Calculated properties

CaRuCoAs2 in I-4m2, no. 119 / MACE-MPA-0 (machine-learned potential) (remark: without LO-TO splitting) / top optical phonon: 268 cm⁻¹
MgHfZn2 in Fm-3m, no. 225, Au substitutional on Zn (Au_Zn), 1 of 16 replaced / r²SCAN+SOC / density of states within about 0.4 eV of the Fermi level: 0.299 states/eV per atom
Nb4O5 in P42/nmc, no. 137, Fe substitutional on Nb (Fe_Nb), 1 of 16 replaced / r²SCAN+rVV10 / spin polarisation near the Fermi level: 1.69 % / net spin moment of the cell: 1.186 μB / largest spin moment on one atom: 3.260 μB
(010) LaYIrGa surface in Amm2, no. 38, film 10.4 angstroms in thickness / optB86b-vdW / density of states within about 0.2 eV of the Fermi level: 0.880 states/eV per atom
CsRbIn2O2 in Cm, no. 8, neutral In vacancy defect (Vac_In) (site 2 of 2), 36-atom supercell, elemental reference states / PBEsol / defect formation energy: 1.24 eV
BaSrZn2 in R3m, no. 160, Eu substitutional on Ba (Eu_Ba), 1 of 7 replaced / PBEsol / density of states within about 0.4 eV of the Fermi level: 1.068 states/eV per atom / spin polarisation near the Fermi level: 13.11 % / net spin moment of the cell: 7.454 μB / largest spin moment on one atom: 6.897 μB
Ta3W2Mo in Pm, no. 6, neutral Ta vacancy defect (Vac_Ta) (next to 5 Ta and 3 W), 36-atom supercell, elemental reference states / optB88-vdW (remark: doubtful: it includes the strain energy of another functional's geometry) / defect formation energy: 3.43 eV
Co6Cu in C2/m, no. 12 / HSE06 / density of states within about 0.4 eV of the Fermi level: 0.305 states/eV per atom / spin polarisation near the Fermi level: -32.71 % / largest spin moment on one atom: 2.113 μB